Computed values

Within G₀W₀@r2SCAN, before the exciton, In2GeSe (I-42d) is found to have a calculated G0W0 band gap without excitonic effects of 0.31 eV. Within G₀W₀@r2SCAN, before the exciton, LiTl3Mo2O8 (P63mc) is found to have a calculated G0W0 band gap without excitonic effects of 5.78 eV. Ba2HoTaO6 (I4/m) was studied in G₀W₀@r2SCAN, before the exciton (remark: 4f levels left out), where its calculated G0W0 band gap without excitonic effects equals 5.61 eV. LuPaO4 (P4/mmm, no. 123) was studied in G₀W₀@r2SCAN, before the exciton, where its calculated G0W0 band gap without excitonic effects equals 4.99 eV. Na2SrO2 (P-3m1, no. 164) was studied in G₀W₀@r2SCAN, before the exciton, where its calculated G0W0 band gap without excitonic effects equals 5.19 eV. K3ThF7 (Cm, no. 8) was studied in G₀W₀@r2SCAN, before the exciton, where its calculated G0W0 band gap without excitonic effects equals 10.51 eV. zinc-blende ZnSe (F-43m) was studied in G₀W₀@r2SCAN, before the exciton, where its calculated G0W0 band gap without excitonic effects equals 2.75 eV. CdZn4S5 (I-4) was studied in G₀W₀@r2SCAN, before the exciton, where its calculated G0W0 band gap without excitonic effects equals 3.33 eV. Ba2AuTaO6 (P21/m) was studied in G₀W₀@r2SCAN, before the exciton, where its calculated G0W0 band gap without excitonic effects equals 2.02 eV. B2S3 (boron trisulfide) (P2_1/c, no. 14) was studied in G₀W₀@r2SCAN, before the exciton, where its calculated G0W0 band gap without excitonic effects equals 3.56 eV. Within G₀W₀@r2SCAN, before the exciton, α-Al2O3 (R-3c) is found to have a calculated G0W0 band gap without excitonic effects of 9.70 eV.